First-principles data

Mg2 P4 Pb1 Si1 (space group I-4) by PBEsol+D3(BJ) -> alloy formation enthalpy from the I-42d parent compounds MgSiP2 and MgPbP2 2.551 meV atom⁻¹